{"compound": "LiPaAsO", "space_group": "P4/nmm", "method": "DFT-r2SCAN", "DOS at E_F with SOC [per eV per atom]": 0.39}